Simulation summary

At the r2SCAN + SOC level, Pd$_{3}$Be in Cmcm, orthorhombic (remark: not checked against measurements) shows an electron-phonon interaction constant lambda of 0.144, a transport electron-phonon coupling constant λ$_{tr}$ along a of 0.131, a b-axis transport EPC constant of 0.139, a transport electron-phonon coupling constant λ$_{tr}$ along c of 0.153 and a logarithmic mean phonon energy, ω$_{log}$ of 14.2 meV.
At the RPBE level, Pd2In in Pnma (remark: not checked against measurements) shows an electron-phonon interaction constant lambda of 0.268, a transport electron-phonon coupling constant λ$_{tr}$ along a of 0.285, a b-axis transport EPC constant of 0.253, a transport electron-phonon coupling constant λ$_{tr}$ along c of 0.269 and a logarithmic mean phonon energy, ω$_{log}$ of 10.1 meV.